r2SCAN gives Ge (germanium) a Vickers hardness (empirical estimate) of 8.173 GPa, a longitudinal speed of sound in a polycrystal of 5.211 km/s, a transverse speed of sound in a polycrystal of 3.203 km/s and an elastic Debye temperature of 370.8 K. Measurements on it find a Knoop hardness of 750 kgf/mm², a longitudinal speed of sound of 5400 m/s, a transverse speed of sound of 3.18 km/s (298 K, quasi-isotropic) and a Debye temperature of 370 K (diamond, 0 K).